Computed values

Calculations on ScAl2Si(100) surface [I-4m2, no. 119] (3.9 Å film) with r2SCAN+D3(BJ) yield a surface energy per unit area of 1.48 J/m2.

With PBEsol, we obtain for MgCu2I4 [I-42m, no. 121] an atomic volume of 31.1 Å³ per atom.

Calculations on a (100) film of ZrIrSi (about 13 Å thick, with Ge for the outermost Si) with r²SCAN yield a vacuum work function of 4.70 eV.

With r2SCAN+rVV10, we obtain for CaIrCoSi2 [I-4m2, no. 119] a mean density of states in a window of roughly ±0.4 eV centred on EF of 0.348 states/eV per atom.

With GFN1-xTB (tight binding), we obtain for S_Se^{×} (next to 3 Mo) in NbMo3S4Se4 [P-6m2, no. 187] (36-atom cell) (remark: doubtful: it relaxed to a cell whose proportions differ from the given one's by over 8%) a mean density of states in a window of roughly ±0.4 eV centred on EF of 0.344 states/eV per atom.

Calculations on In_Mn in Heusler MnCo2Si (1 in 8) with r2SCAN+rVV10 yield a substitution energy E_sub of 2.71 eV.

With HSE06, we obtain for the (100) surface of Fe5O8 [C2/m] (14.3 Å film) (remark: doubtful: the run may have ended in a false, metastable or unconverged electronic or spin state) an ionization energy of 5.00 eV.

Calculations on Ge_Bi in BiNiF6 [R-3, no. 148] (1 in 4) with r²SCAN (remark: doubtful) yield a net spin magnetic moment per cell of 5 μB.